FeCoNi₆(110) slab [#225] / r2SCAN / surface energy 2.59 J/m²
Ba₄InSnSb₂O₁₂(0001) slab [#166] / PBEsol / surface energy 0.77 J/m²
W2Si3O12 [Pbcn], (001) surface / r2SCAN / surface energy 0.92 J/m²
2H-WTe2 [P63/mmc], (0001) surface / r2SCAN+rVV10 / surface energy 0.16 J/m²
CaPt₆O₈(221) slab [#200] / r2SCAN / surface energy 1.76 J/m²
ZnSb₂(203) slab [#96] / r2SCAN+rVV10 / surface energy 0.57 J/m²
Rb₃Zn₄As₄Br(001) slab [#123] / r2SCAN / surface energy 0.31 J/m²
Hf₂Zr₂Os₂PdPtSb₄(0001) slab [#160] / r2SCAN (remark: may be polar) / surface energy 1.71 J/m²
HgSnAs2 [I-42d], (100) surface / r2SCAN (remark: perhaps lowered by a distortion) / surface energy 0.44 J/m²
CaTm5MgS8 [Immm], (110) surface / PBEsol / surface energy 0.62 J/m²
GeSiB₅(31-2) slab [#12] / r2SCAN+rVV10 / surface energy 2.30 J/m²
alpha-As2Te3 [C2/m], (40-1) surface / r2SCAN+rVV10 / surface energy 0.28 J/m²